We ran HSE06-D3(BJ)//r²SCAN+rVV10 on the reaction C6H15OSi* + H2O → C6H16OSi + OH* at a full inhibitor layer of butyl(dimethylamino)dimethylsilane (bound by SiMe2(nBu)(NMe2) + H* → SiC6H15* + C2H7N; 2.5 per nm²) on amorphous HfO2 with 6.7 OH/nm² (cell footprint 1.19 nm²) (remark: r2SCAN+rVV10 missed its lab check on layers' densities and losses; one patch of a glass that a learned potential made; other bonds change too) and found that its reaction energy from the separated reactants to the adsorbed products is -0.42 eV, its overall energy change of reaction from isolated reactants to isolated products is 0.86 eV and its energy required to desorb the gaseous product is 1.28 eV.
We ran optB88-vdW//r²SCAN+rVV10 on the reaction Hf(NMe2)4 → C8H23HfN4* + H* (by C-H scission; Hf(NMe2)4 = tetrakis(dimethylamido)hafnium) at a full inhibitor layer of pinacolborane (bound by HBpin → BC6H12O2* + ½ H2; 2.7 per nm²) on bare W(110) surface (cell footprint 1.48 nm²) (remark: not checked against measurements; a product has no bond to the surface, and might desorb) and found that its reaction energy from the separated reactants to the adsorbed products is -0.02 eV.
We ran ωB97M-V//r²SCAN+rVV10 on the reaction O-[C10H23Si]* + HfCp(NMe2)3 → O-Hf(C5H5)(NMe2)2* + [C10H23Si]NMe2 (HfCp(NMe2)3 = (cyclopentadienyl)tris(dimethylamido)hafnium) at a full inhibitor layer of (dimethylamino)dimethyl(octyl)silane (bound by SiMe2(nOct)(NMe2) + H* → SiC10H23* + C2H7N; 2.8 per nm²) on amorphous SiO2 with 4.1 OH per nm² (1.45 nm² cell) (remark: not checked against measurements; a spectator ligand has slipped on or left its metal; one patch of a glass that a learned potential made; the slab has a lower form) and found that its reaction energy from the separated reactants to the adsorbed products is 1.65 eV.
When the reaction C4H11O3Si* + H2O → Si(nBu)(OH)3 + OH* at a full inhibitor layer of butyltrihydroxysilane (bound by Si(nBu)(OH)3 → SiC4H11O3* + ½ H2; 5.1 per nm²) on bare Ru(0001) (1.57 nm² cell) is calculated with r²SCAN+rVV10 (remark: this method missed its lab check on layers' densities and losses), the overall energy change of reaction from isolated reactants to isolated products is 1.35 eV.
When the reaction MoO2Cl2 → MoO2Cl* + Cl* at a full inhibitor layer of isopropanol (bound by iPrOH → C3H7O* + ½ H2; 5.0 per nm²) on TiN(100) (clean surface) (cell footprint 1.78 nm²) is calculated with r²SCAN+rVV10 (remark: not checked against measurements), the reaction energy from the separated reactants to the adsorbed products is -1.03 eV.
When the reaction Ru(tmm)(CO)3 → Ru(tmm)(CO)2* + CO* (Ru(tmm)(CO)3 = tricarbonyl(trimethylenemethane)ruthenium) at a full inhibitor layer of aniline (bound by aniline → C6H6N* + ½ H2; 3.9 per nm²) on bare Cu(100) surface (cell footprint 1.01 nm²) is calculated with optB88-vdW//r²SCAN+rVV10 (remark: not checked against measurements; a surface atom is drawn up, over an unknown barrier), the reaction energy from the separated reactants to the adsorbed products is 1.55 eV.
We ran r²SCAN+rVV10 on the reaction Ge-H* + MoF6 → Ge-MoF5* + HF on H/Ge(100)-(2×1) at one H per dimer atom (cell footprint 1.28 nm²) (remark: not checked against measurements; the path was followed in a higher electronic state) and found that its reaction energy from the separated reactants to the adsorbed products is -0.33 eV and its energy required to desorb the gaseous product is 0.55 eV.
We ran r²SCAN+rVV10 on the reaction MoF6 → MoF4* + F* + F* at a full inhibitor layer of butylphosphonic acid (bound by BuPO3H2 → PC4H10O3* + ½ H2; 5.9 per nm²) on bare Mo(110) (1.54 nm² cell) (remark: not checked against measurements; includes a rearrangement of the surface; the inhibitors move aside, over an unknown barrier) and found that its reaction energy from the separated reactants to the adsorbed products is 0.82 eV.